We ran PBEsol on a (10-10)-oriented surface of hexagonal In3Ir2Mg3Pt (P-62m) (slab thickness = 13.2 Å) and found that its γ_surf is 1.24 J/m².